## ZrCuSb in F-43m
r²SCAN results
net magnetic moment μ: 0.0 μB/atom

## MoIr2 intermetallic in No. 63
r²SCAN results
net magnetic moment μ: 0.0 μB/atom

## Y2Zr4C5F2 in R-3m
r2SCAN+rVV10 results
net magnetic moment μ: 0.0 μB/atom

## cesium potassium tin chloride CsK3Sn2Cl8 in No. 1
r²SCAN results
net magnetic moment μ: 0.0 μB/atom

## W6Re8Os intermetallic in No. 136
r²SCAN results
net magnetic moment μ: 0.0 μB/atom

## disodium trisilicate in No. 113
r²SCAN results
net magnetic moment μ: 0.0 μB/atom

## As1 Mg3 N1 in No. 167
r²SCAN results
net magnetic moment μ: 0.0 μB/atom

## titanium mercury indium carbide Ti4Hg2InC3 in No. 160
r²SCAN results
net magnetic moment μ: 0.0 μB/atom

## TiSi2P4 in R3m
r²SCAN results
net magnetic moment μ: 0.0 μB/atom

## manganese tin selenide Mn4SnSe8 in No. 216
r²SCAN results
net magnetic moment μ: 1.2 μB/atom

## N11 Na2 Nb4 Ti4 V1 in No. 166
LDA results
remark: the magnetic order is undecided
net magnetic moment μ: 0.0 μB/atom

## barium copper scandium sulfide BaCuScS3 in No. 63
r²SCAN results
net magnetic moment μ: 0.0 μB/atom